Q: What does rev-vdW-DF2//r²SCAN+rVV10 give for (cyclopentadienyl)trimethoxohafnium adsorbed on clean Mo(110) (1.12 nm² supercell) (remark: this method missed its lab check on desorption)?
A: The energy of molecular adsorption, with negative values meaning bound is -2.90 eV.

Q: What does r²SCAN+rVV10 give for H2 adsorbed on a full inhibitor layer of 3-hexyne (bound by hexyne → C6H9* + ½ H2; 3.2 per nm²) on bare Ru(0001) (1.57 nm² cell) (remark: this method missed its lab check on layers' densities and losses)?
A: The energy of molecular adsorption, with negative values meaning bound is -0.06 eV.

Q: What does optB88-vdW//r²SCAN+rVV10 give for H2 adsorbed on methylated amorphous SiO2 (a model of SiOCH), with 2.8 Si-CH3 and 1.4 OH per nm², carrying the product of O-H* + Ru(tmm)(CO)3 → O-Ru(CO)3(tmm·H)* (1.45 nm² supercell) (remark: not checked against measurements; one patch of a glass that a learned potential made; the precursor's own reaction is doubtful; the slab may have a lower form)?
A: The energy of molecular adsorption, with negative values meaning bound is -0.09 eV.

Q: What does optB88-vdW//r²SCAN+rVV10 give for tetrakis(dimethylamido)hafnium adsorbed on a full inhibitor layer of hexafluoroacetylacetone (enol) (bound by Hhfac + OH* → C5HO2F6* + H2O; 2.5 per nm²) on amorphous HfO2 with 6.7 OH per nm² (1.19 nm² cell) (remark: not checked against measurements; one patch of a glass that a learned potential made)?
A: The energy of molecular adsorption, with negative values meaning bound is -0.91 eV.

Q: What does optB88-vdW//r²SCAN+rVV10 give for WF6 adsorbed on a full inhibitor layer of bis(dimethylamino)dimethylsilane (bound by SiMe2(NMe2)2 + H* → SiC4H12N* + C2H7N; 1.8 per nm²), less one molecule per cell, on OH-terminated amorphous Al₂O₃ (7.2 OH nm⁻²) (1.11 nm² supercell) (remark: not checked against measurements; includes a rearrangement of the surface; one patch of a glass that a learned potential made; the slab has a lower form)?
A: The energy of molecular adsorption, with negative values meaning bound is -0.92 eV.

Q: What does optB88-vdW//r²SCAN+rVV10 give for butylphosphonic acid adsorbed on clean W(110) (1.13 nm² supercell) (remark: not checked against measurements)?
A: The energy of molecular adsorption, with negative values meaning bound is -1.84 eV.

Task: estimate the RPBE//r²SCAN+rVV10 result for H2 adsorbed on a full inhibitor layer of ethanol (bound by EtOH → C2H5O* + ½ H2; 4.7 per nm²) on clean Cu(111) (1.48 nm² supercell) (remark: r2SCAN+rVV10 missed its lab check on layers' densities and losses).
Answer: energy of molecular adsorption, with negative values meaning bound 0.01 eV

Task: estimate the optB88-vdW//r²SCAN+rVV10 result for bis(cyclopentadienyl)ruthenium adsorbed on a full inhibitor layer of acetylacetone (enol) (bound by Hacac + NH2* → C5H7O2* + NH3; 3.4 per nm²) on amorphous Si₃N₄, surface groups: 4.3 NH₂/nm² + 4.3 NH/nm² (1.16 nm² supercell) (remark: not checked against measurements; one patch of a glass that a learned potential made; the slab has a lower form).
Answer: energy of molecular adsorption, with negative values meaning bound -0.78 eV

Q: What does rev-vdW-DF2//r²SCAN+rVV10 give for MoO2Br2 adsorbed on OH-terminated amorphous Ta₂O₅ (4.7 OH nm⁻²) (1.27 nm² supercell) (remark: not checked against measurements; includes a surface proton's move; one patch of a glass that a learned potential made; the slab has a lower form)?
A: The energy of molecular adsorption, with negative values meaning bound is -1.35 eV.

Q: What does rev-vdW-DF2//r²SCAN+rVV10 give for (1-ethyl-1,4-cyclohexadiene)(ethylbenzene)ruthenium adsorbed on a full inhibitor layer of acetylacetone (enol) (bound by Hacac → C5H7O2* + ½ H2; 3.4 per nm²) on clean TiN(100) (1.78 nm² supercell) (remark: not checked against measurements)?
A: The energy of molecular adsorption, with negative values meaning bound is -0.60 eV.

Task: estimate the r²SCAN+rVV10 result for tricarbonyl(trimethylenemethane)ruthenium adsorbed on a full inhibitor layer of trimethoxy(propyl)silane (bound by Si(nPr)(OMe)3 + H* → SiC5H13O2* + CH4O; 2.3 per nm²), less one molecule per cell, on hydroxylated monoclinic ZrO₂(-111) with 4.5 bridging OH nm⁻² (1.33 nm² supercell) (remark: not checked against measurements).
Answer: energy of molecular adsorption, with negative values meaning bound -1.11 eV